Task: estimate the PET-OMAD-S (machine-learned potential) result for Ba₂BN₂Cl [#166].
Answer: mean atomic volume 23.8 Å³/atom

Task: estimate the DFT-HSE06 result for CaSrNI [#166].
Answer: mean atomic volume 24.8 Å³/atom

Task: estimate the DFT-PBEsol result for AlB2As3 [I-4m2] (at 2.5 GPa).
Answer: mean atomic volume 16.1 Å³/atom

Q: What does SevenNet-l3i5 (machine-learned potential) give for CoY₆O₁₂ [#148]?
A: The mean atomic volume is 13.6 Å³/atom.

Task: estimate the AM05 result for Al₂Au₂MgBa [#164].
Answer: mean atomic volume 22.8 Å³/atom

Task: estimate the rVV10 result for MnAsSe₄ [#2].
Answer: mean atomic volume 22.8 Å³/atom

Task: estimate the SevenNet-0 (machine-learned potential) result for Sr2CuO2Se [P4/mmm].
Answer: mean atomic volume 18.3 Å³/atom

Task: estimate the PET-OMat-S (machine-learned potential) result for Pb₂Mn₂Y [#139] (remark: not the ground state).
Answer: mean atomic volume 23.6 Å³/atom